Computed values

With HSE06 hybrid DFT, we obtain for Ga substituting for Zn (next to 1 S and 3 Se) in MgZnSSe in Pm (12.5% Ga) a computed maximum bandgap in the neighbourhood of the Fermi energy of 2.077 eV, a computed gap between the highest occupied and lowest unoccupied levels of 0.222 eV, a net spin magnetic moment per cell of 0.999 Bohr magnetons and a largest on-site spin moment of 0.286 Bohr magnetons. With HSE06 hybrid DFT, we obtain for Ga₂SiS in I4̄2d a computed maximum bandgap in the neighbourhood of the Fermi energy of 2.109 eV and a computed gap between the highest occupied and lowest unoccupied levels of 2.109 eV. Calculations on Bi substituting for Pt in Li2PtH6 in Fm-3m (1 in 8) with DFT (PBEsol) yield a computed maximum bandgap in the neighbourhood of the Fermi energy of 0.399 eV and a computed gap between the highest occupied and lowest unoccupied levels of 0.000 eV. As measured, undoped SnBr2 (Pnma) has a band gap of 3.4 eV. Calculations on a neutral Br-site vacancy (2-fold site) in SnBr₂ in Pnma (24 atoms/cell) with GW (G₀W₀@r²SCAN) yield a computed maximum bandgap in the neighbourhood of the Fermi energy of 1.428 eV and a computed gap between the highest occupied and lowest unoccupied levels of 1.269 eV. With HSE06 hybrid DFT, we obtain for Sr at the Ca position in monoclinic CaGe₂O₅ (1/4 substitution) a computed maximum bandgap in the neighbourhood of the Fermi energy of 4.561 eV and a computed gap between the highest occupied and lowest unoccupied levels of 4.561 eV. Calculations on Lu₃Y₂LaO₉ in Cm with HSE06 hybrid DFT yield a computed maximum bandgap in the neighbourhood of the Fermi energy of 5.253 eV and a computed gap between the highest occupied and lowest unoccupied levels of 5.253 eV. Calculations on In at the Si position in MgSr₂BaSi₂O₈ in P3̄m1 (1/6 substitution) with DFT (PBEsol) yield a computed maximum bandgap in the neighbourhood of the Fermi energy of 3.245 eV and a computed gap between the highest occupied and lowest unoccupied levels of 0.358 eV. When FeSi (P213) is measured, the band gap is 0.06 eV (B20, approximate value). Calculations on ε-FeSi in P213 with sX-LDA yield a computed maximum bandgap in the neighbourhood of the Fermi energy of 2.126 eV and a computed gap between the highest occupied and lowest unoccupied levels of 2.126 eV. With RS-DDH, we obtain for VAg₃S₃Se in R3m a computed maximum bandgap in the neighbourhood of the Fermi energy of 2.030 eV and a computed gap between the highest occupied and lowest unoccupied levels of 2.030 eV. With HSE06 hybrid DFT, we obtain for a neutral In-site vacancy (site 1 of 5) in Al₃In₅As₄Sb₄ in R3m (64 atoms/cell) a computed maximum bandgap in the neighbourhood of the Fermi energy of 0.221 eV and a computed gap between the highest occupied and lowest unoccupied levels of 0.000 eV. With DD-r²SCANH, we obtain for Rb at the Cs position in Au₃K₂CsSb₂ in R3̄m (1/4 substitution) a computed maximum bandgap in the neighbourhood of the Fermi energy of 1.628 eV and a computed gap between the highest occupied and lowest unoccupied levels of 1.628 eV. Calculations on a neutral S-site vacancy (3-fold site) in MnLa₄OS₆ in P6₃mc (24 atoms/cell) with HSE06 hybrid DFT (remark: not the ground state) yield a computed maximum bandgap in the neighbourhood of the Fermi energy of 1.939 eV, a computed gap between the highest occupied and lowest unoccupied levels of 0.479 eV, a net spin magnetic moment per cell of 10 Bohr magnetons and a largest on-site spin moment of 4.474 Bohr magnetons. Calculations on MnSrCs₂Br₆ in P3̄m1 with DD-r²SCANH yield a computed maximum bandgap in the neighbourhood of the Fermi energy of 6.204 eV, a computed gap between the highest occupied and lowest unoccupied levels of 6.204 eV and a largest on-site spin moment of 4.723 Bohr magnetons. Calculations on InGa4AlAs6 in Pm with HISS yield a computed maximum bandgap in the neighbourhood of the Fermi energy of 1.576 eV and a computed gap between the highest occupied and lowest unoccupied levels of 1.576 eV. With r2SCAN meta-GGA, we obtain for Ge substituting for In in Li2InGaS4 in I-4 (1 in 4) a computed maximum bandgap in the neighbourhood of the Fermi energy of 1.730 eV and a computed gap between the highest occupied and lowest unoccupied levels of 0.066 eV. Calculations on In at the Hf position in Hf₂CaSrO₆ in Imm2 (1/6 substitution) with HSE06 hybrid DFT yield a computed maximum bandgap in the neighbourhood of the Fermi energy of 5.364 eV, a computed gap between the highest occupied and lowest unoccupied levels of 0.000 eV, a net spin magnetic moment per cell of 1 Bohr magnetons and a largest on-site spin moment of 0.222 Bohr magnetons. Calculations on KRbTeF₆ in P3 with HSE06 hybrid DFT yield a computed maximum bandgap in the neighbourhood of the Fermi energy of 6.241 eV and a computed gap between the highest occupied and lowest unoccupied levels of 6.241 eV. With DFT (PBEsol), we obtain for a neutral O-site vacancy (site 3 of 8) in Zr₄Sr₃BaO₁₂ in Pm (40 atoms/cell) a computed maximum bandgap in the neighbourhood of the Fermi energy of 3.187 eV and a computed gap between the highest occupied and lowest unoccupied levels of 0.342 eV. Calculations on H₃Sn₂PCO₃Cl₂ in P1̄ with HISS yield a computed maximum bandgap in the neighbourhood of the Fermi energy of 4.575 eV and a computed gap between the highest occupied and lowest unoccupied levels of 4.575 eV. With HSE06+D3(BJ), we obtain for a neutral S antisite on the Pt site in PtTiS₄ in P3̄m1 (36 atoms/cell) a computed maximum bandgap in the neighbourhood of the Fermi energy of 0.309 eV and a computed gap between the highest occupied and lowest unoccupied levels of 0.309 eV. With r²SCANh, we obtain for N substituting for O (4-fold site) in NaC2O2 in P21/c (12.5% N) a computed maximum bandgap in the neighbourhood of the Fermi energy of 1.869 eV, a computed gap between the highest occupied and lowest unoccupied levels of 1.869 eV, a net spin magnetic moment per cell of 1 Bohr magnetons and a largest on-site spin moment of 0.333 Bohr magnetons. Calculations on a neutral O-site vacancy (site 2 of 2) in BiAlMg₂O₆ in R3 (40 atoms/cell) with HSE06 hybrid DFT (remark: doubtful) yield a computed maximum bandgap in the neighbourhood of the Fermi energy of 2.110 eV. With HSE06 hybrid DFT, we obtain for VOF₂ in P2₁/c (remark: doubtful) a computed maximum bandgap in the neighbourhood of the Fermi energy of 3.173 eV. When Li2ZnGeS4 (Pc) is measured, the band gap is 3.49 eV (β, monoclinic). Calculations on Li2ZnGeS4 in Pc with r²SCAN+rVV10+SOC yield a computed maximum bandgap in the neighbourhood of the Fermi energy of 3.136 eV and a computed gap between the highest occupied and lowest unoccupied levels of 3.136 eV.